First-principles data

titanium gallium phosphide Ti4GaP (P4/mcc)
functional: DFT-r2SCAN
P 3p orbital occupancy per atom: 3.7
centroid of the occupied P 3p PDOS (EF = 0): -4.67 eV

Yb2IrIn8 intermetallic (P4/mmm)
functional: DFT-r2SCAN
In 5s orbital occupancy per atom: 1.0
centroid of the occupied In 5s PDOS (EF = 0): -5.64 eV
In 5p orbital occupancy per atom: 1.9
centroid of the occupied In 5p PDOS (EF = 0): -3.20 eV

lanthanum carbide LaC2 (C2/c)
functional: DFT-r2SCAN
La 5d orbital occupancy per atom: 1.7
centroid of the occupied La 5d PDOS (EF = 0): -3.54 eV
La 4f orbital occupancy per atom: 0.2
centroid of the occupied La 4f PDOS (EF = 0): -2.66 eV
C 2p orbital occupancy per atom: 3.0
centroid of the occupied C 2p PDOS (EF = 0): -4.38 eV

PdZnIn intermetallic (Cmcm)
functional: DFT-r2SCAN
Pd 4d orbital occupancy per atom: 9.4
centroid of the occupied Pd 4d PDOS (EF = 0): -3.45 eV
Zn 3d orbital occupancy per atom: 10
centroid of the occupied Zn 3d PDOS (EF = 0): -7.60 eV
In 5s orbital occupancy per atom: 1.3
centroid of the occupied In 5s PDOS (EF = 0): -5.62 eV